{"compound": "trigonal MgBe2N2", "space_group": "P-3m1", "method": "PET-OMAD-S (machine-learned potential)", "arithmetic mean of the Voigt and Reuss shear moduli [GPa]": 175.4, "Hill-averaged Young's modulus [GPa]": 402.5, "second-order elastic constant C11 [GPa]": 449.2, "second-order elastic constant C12 [GPa]": 71.27, "second-order elastic constant C13 [GPa]": 58.80, "second-order elastic constant C33 [GPa]": 437.6}
{"compound": "TiRhCuGa", "space_group": "F-43m", "system": "on the lattice of TiRhCuSn", "method": "BEEF-vdW", "net spin moment [Bohr magnetons per atom]": 0.00}
{"compound": "hexagonal InGaO3", "system": "-2.25% strain along [11-20], no Poisson relaxation", "method": "HSE", "calculated electronic band gap [eV]": 3.46, "experiment": "unstrained InGaO3 (β-Ga2O3 type, C2/m): band gap = 3.3 eV (approximate)"}
{"compound": "tetragonal ScCuTe2", "space_group": "P-421m", "method": "GGA-PBEsol", "arithmetic mean of the Voigt and Reuss shear moduli [GPa]": 29.88, "Hill-averaged Young's modulus [GPa]": 76.13, "second-order elastic constant C11 [GPa]": 80.84, "second-order elastic constant C12 [GPa]": 39.85, "second-order elastic constant C13 [GPa]": 45.99}
{"compound": "trigonal Sr2TeI2", "space_group": "P-3m1", "system": "+2% (0001) biaxial strain", "method": "HSE06+D3", "calculated Eg (direct) [eV]": 4.179, "strain energy [meV/atom]": 3.552, "⟨σ∥⟩ (tension positive) [GPa]": 0.688}
{"compound": "tetragonal BaRuAs", "space_group": "P4/nmm", "system": "+2% (001) biaxial strain", "method": "r²SCAN", "εzz (z normal to the (001) plane) [%]": -1.430}
{"compound": "B3 AlSb", "system": "uniaxial strain ε = -3% along [111]", "method": "revPBE0", "calculated electronic band gap [eV]": 2.13, "experiment": "unstrained AlSb (F-43m): band gap = 1.6 eV (300 K)"}
{"compound": "trigonal ordered PtSSe0.5Te0.5", "space_group": "P3m1", "method": "rVV10", "compression modulus [GPa]": 50}
{"compound": "MgCdPbSiPAs3", "space_group": "P1", "method": "LAK", "E_f [eV per atom]": -0.23}
{"compound": "ZnAl2GeN4", "space_group": "Pm", "method": "HSE", "calculated electronic band gap [eV]": 2.96}
{"compound": "monoclinic NbWSe4", "space_group": "Cm", "system": "constrained to the NbWTe4 lattice", "method": "r2SCAN+rVV10", "softest optical mode frequency at q = 0 (negative if unstable) [cm^-1]": -50.71}
{"compound": "tetragonal Sr2AlO4", "space_group": "I4/mmm", "method": "r²SCAN", "softest optical mode frequency at q = 0 (negative if unstable) [cm^-1]": 127.0}
{"compound": "tetragonal Na2CdSiSe4", "space_group": "I-4", "method": "PBEsol+D3(BJ)", "calculated Eg (direct) [eV]": 2.026}
{"compound": "orthorhombic ordered In0.8Al0.2P", "space_group": "Imm2", "method": "MS-PBEl", "electron effective mass [m₀]": 0.10}
{"compound": "tetragonal Au2ZnSnTe4", "space_group": "I-4", "method": "HSE", "E_f [eV per atom]": -0.26}
{"compound": "triclinic Ag2HgBr2I2", "space_group": "P1", "method": "GFN1-xTB (tight binding)", "polycrystalline transverse sound velocity [km/s]": 1.018, "Debye characteristic temperature from elastic data [K]": 103.0}
{"compound": "rhombohedral KHCl2", "space_group": "R-3m", "method": "r²SCAN", "softest optical mode frequency at q = 0 (negative if unstable) [cm^-1]": 84.87, "average electronic part of the relative permittivity": 2.063, "mean long-wavelength refractive index": 1.437, "birefringence Δn (ne − no)": 0.179}
{"compound": "orthorhombic ordered AlP0.2Sb0.8", "space_group": "Imm2", "method": "PET-MAD-S 1.6 (machine-learned potential)", "softest optical mode frequency at q = 0 (negative if unstable) [cm^-1]": 54.56, "average lattice thermal conductivity at room temperature [W/(m·K)]": 23.52, "Tr(κL)/3 at room temperature with zero isotopic mass variance [W/(m·K)]": 23.89}
{"compound": "hexagonal BBr3", "space_group": "P63/m", "system": "under 2 GPa pressure", "method": "r2SCAN+D3(BJ)", "calculated electronic band gap [eV]": 3.78}
{"compound": "TiMoS4", "space_group": "R3m", "system": "on the lattice of ZrMoS4", "method": "HSE06+D3(BJ)", "electronic density of states near the Fermi level (within about 0.2 eV) [states/eV per atom]": 0.214}
{"compound": "trigonal In2AlP2As", "space_group": "P3m1", "system": "+1% (0001) biaxial strain", "method": "HSE", "calculated Eg (direct) [eV]": 1.714}
{"compound": "tetragonal LuZnGa3", "space_group": "I4mm", "method": "AM05", "electronic density of states near the Fermi level (within about 0.2 eV) [states/eV per atom]": 0.269}
{"compound": "tetragonal Pd4Se", "space_group": "P-421c", "system": "-3% (001) biaxial strain", "method": "GGA-PBEsol", "volume [Å3/atom]": 15.2}
{"compound": "MgBe3P2N6", "space_group": "P1", "method": "DFT-LDA", "remark": "doubtful", "electron effective mass [m₀]": 0.68}